Simulation summary

- ThCr2Si2-type SrCo2Si2(100) surface (#139), 3.9 Å thick: DFT-HSE06 calculated bandgap 0.00 eV